DFT results

Formula  Symmetry  Functional  Result
hexagonal Zr2RuGa3  P63/mmc, hexagonal  r2SCAN  mean Bader basin volume (Zr) 15.6 Å³; mean Bader basin volume (Ru) 20.7 Å³; mean Bader basin volume (Ga) 16.0 Å³
hexagonal HfRuSi  P-62m, hexagonal  r2SCAN  mean Bader basin volume (Hf) 12.8 Å³; mean Bader basin volume (Ru) 18.3 Å³; mean Bader basin volume (Si) 15.4 Å³
tetragonal Y2Rh5SnSi2  P4/mbm, tetragonal  r2SCAN  mean Bader basin volume (Y) 13.9 Å³; mean Bader basin volume (Rh) 19.5 Å³; mean Bader basin volume (Sn) 19.3 Å³; mean Bader basin volume (Si) 11.1 Å³
trigonal Ta3VGe2C2  P3m1, trigonal  r2SCAN  mean Bader basin volume (Ta) 12.8 Å³; mean Bader basin volume (V) 9.2 Å³; mean Bader basin volume (Ge) 19.1 Å³; mean Bader basin volume (C) 11.4 Å³